DFT results

DFT-r2SCAN run on Sc4SiAsS2 (P2/m) finished: principal EFG component V_zz at the Si site = 0.47 ×10²¹ V/m², Si quadrupolar asymmetry parameter η_Q = 0.56, principal EFG component V_zz at the As site = -0.36 ×10²¹ V/m², As quadrupolar asymmetry parameter η_Q = 0.88, As quadrupolar coupling constant C_Q (absolute value) = 2.73 MHz, maximum arsenic nuclear quadrupole resonance (NQR) frequency = 1.53 MHz
DFT-r2SCAN run on Zn5GaAl2 (Immm) finished: principal EFG component V_zz at the Ga site = -6.82 ×10²¹ V/m², Ga quadrupolar asymmetry parameter η_Q = 0.89, Ga quadrupolar coupling constant C_Q (absolute value) = 28.2 MHz, maximum gallium nuclear quadrupole resonance (NQR) frequency = 15.8 MHz, principal EFG component V_zz at the Al site = 0.74 ×10²¹ V/m², Al quadrupolar asymmetry parameter η_Q = 0.80
r²SCAN+rVV10 run on Y6PTe3S2 (C2/m) finished: principal EFG component V_zz at the P site = -0.10 ×10²¹ V/m², P quadrupolar asymmetry parameter η_Q = 0.30, principal EFG component V_zz at the S site = -0.43 ×10²¹ V/m², S quadrupolar asymmetry parameter η_Q = 0.04, S quadrupolar coupling constant C_Q (absolute value) = 0.717 MHz, maximum sulfur nuclear quadrupole resonance (NQR) frequency = 0.358 MHz
DFT-r2SCAN run on BaPbO3 (barium lead oxide) (Imma) finished: principal EFG component V_zz at the Ba site = -5.14 ×10²¹ V/m², Ba quadrupolar asymmetry parameter η_Q = 0.64, Ba quadrupolar coupling constant C_Q (absolute value) = 29.3 MHz, maximum barium nuclear quadrupole resonance (NQR) frequency = 15.6 MHz, principal EFG component V_zz at the Pb site = -1.73 ×10²¹ V/m², Pb quadrupolar asymmetry parameter η_Q = 0.97
DFT-r2SCAN run on La2AgZn3Al4 (P-4m2) finished: principal EFG component V_zz at the La site = 5.46 ×10²¹ V/m², La quadrupolar asymmetry parameter η_Q = 0.35, La quadrupolar coupling constant C_Q (absolute value) = 27.2 MHz, maximum lanthanum nuclear quadrupole resonance (NQR) frequency = 5.76 MHz, principal EFG component V_zz at the Ag site = -5.44 ×10²¹ V/m², Ag quadrupolar asymmetry parameter η_Q = 0.00
DFT-r2SCAN run on Na4CaCl6 (Cmcm) finished: principal EFG component V_zz at the Ca site = 2.17 ×10²¹ V/m², Ca quadrupolar asymmetry parameter η_Q = 0.99, Ca quadrupolar coupling constant C_Q (absolute value) = 2.14 MHz, maximum calcium nuclear quadrupole resonance (NQR) frequency = 0.410 MHz
DFT-r2SCAN run on Cs2AgGa3F12 (R-3m) finished: principal EFG component V_zz at the Ga site = -8.41 ×10²¹ V/m², Ga quadrupolar asymmetry parameter η_Q = 0.09, Ga quadrupolar coupling constant C_Q (absolute value) = 34.8 MHz, maximum gallium nuclear quadrupole resonance (NQR) frequency = 17.4 MHz
DFT-r2SCAN run on elpasolite Cs2KGaF6 finished: principal EFG component V_zz at the Cs site = 0.00 ×10²¹ V/m², principal EFG component V_zz at the K site = 0.00 ×10²¹ V/m², principal EFG component V_zz at the Ga site = 0.00 ×10²¹ V/m², principal EFG component V_zz at the F site = 8.15 ×10²¹ V/m², F quadrupolar asymmetry parameter η_Q = 0.00